DFT results

1. clean (110) surface of NiAl, surface Ni atom (bonded to 6 Al and 3 Ni, and to C of the adsorbate; level with the adsorbate-free surface's top heavy atom; one of 2 alike) beside intact adsorbed CF, 1.08 nm⁻² coverage: PBEsol ΔSCF on r²SCAN+rVV10 geometries (remark: its lab check passed, but had no case like this; at best metastable, as a reacted form is lower) core-level Ni 2p3/2 binding energy (from the Fermi level, calibrated to one measured line) 852.83 eV, core-level Ni 2p3/2 binding-energy shift (relative to the substrate's own line) -0.04 eV
2. bare NiSi(010), in the setting Pnma, whose b is the shortest axis, surface Ni atom (bonded to 4 Si, and to Cl of the adsorbate; 0.2 Å above the adsorbate-free surface's top heavy atom) beside reacted AlMe2Cl (split into CH3AlCl (on Ni and Si) and CH3 (on Si)), coverage 0.89 per nm²: r²SCAN ΔSCF on r²SCAN+rVV10 geometries (remark: its lab check passed, but had no case like this; the thin slab distorts; the surface is metastable, as it has a lower form; its calibration, in a metal, may not carry over; other products may be lower) core-level Ni 2p3/2 binding energy (from the Fermi level, calibrated to one measured line) 852.80 eV